Calculated properties

* (111)-oriented Si slab terminated with one H per top atom and then given 0.9 I-for-H substitutions per nm², recoil ejection of I from the surface, one trajectory with 4.247 eV imparted along the outward normal to the topmost atom, I, held to the surface by 1 I-Si bond, 1.15 nm² surface cell at 0 K: r²SCAN molecular dynamics peak magnitude of the restoring force acting on the I recoil 2.01 eV/Å, vertical distance risen by I at the point of strongest force 0.85 Å, θ_exit (from the surface normal, as the I comes clear) 0 °, parallel kinetic energy E_∥ of I on clearing the surface 0.00 eV, E_k(slab) when the I gets clear of the surface 0.51 eV, maximum displacement magnitude among slab atoms when the I recoil has just cleared the surface 0.27 Å